Computed values

HoCrTeO6 [P-31c] by r²SCAN+U+rVV10 → G 85 GPa, E-modulus 218 GPa
rhombohedral YSc<sub>3</sub>Ni<sub>4</sub> [R-3m, No. 166] by DFT (r2SCAN) → G 35 GPa, E-modulus 94 GPa
Heusler Ni<sub>2</sub>ZrIn [Fm-3m, No. 225] by DFT (r2SCAN) → net magnetization 0.00 μB/atom
NdBiO2Cl2 [P4mm] by Boltzmann equation in r²SCAN → fractional contribution of intermode tunnelling to κ<sub>ph</sub> at T = 300 K from the phonon Boltzmann equation in r2SCAN 4.07 %, r2SCAN Boltzmann-transport lattice thermal conductivity anisotropy (highest/lowest direction) at 300 K 3.86, minimum principal component of κ<sub>ph</sub>(300 K) from the BTE at the r²SCAN level 1.17 W m-1 K-1, mean relative phonon linewidth at 300 K (r2SCAN) 2.3 %, lattice thermal conductivity (κ<sub>xx</sub> + κ<sub>yy</sub> + κ<sub>zz</sub>)/3 at 300 K (r2SCAN, BTE) 3.41 W m-1 K-1
Mg2HgSe3 [Cmc21] by HSEsol → static k value 9.1
anatase-type ZrO<sub>2</sub> (102) surface by DFT (r2SCAN) → E<sub>surf</sub> 1.22 J/m² [experimental value: ZrO2 (monoclinic, P21/c): mean surface energy 1.9 J/m² (surface enthalpy, derived from experimental data)]
spinel CdMn<sub>2</sub>O<sub>4</sub> by r²SCAN+U → bulk modulus 132 GPa
YInS3 [P21/m] by hybrid DFT (HSE06) → p-type Fermi surface complexity factor calculated with the HSE06 hybrid functional 1.7, smallest principal hole effective mass (HSE06) 0.82 m_0, m<sub>h</sub>* in the heaviest direction (HSE06) 2.36 m_0, minimum vertical separation between the two highest valence bands near the VBM (HSE06) 0.09 eV, assured valence-band Fermi surface complexity factor N<sub>v</sub>*K* from HSE06 1.1, assured valence-band density of states effective mass at the HSE06 level 1.44 m_0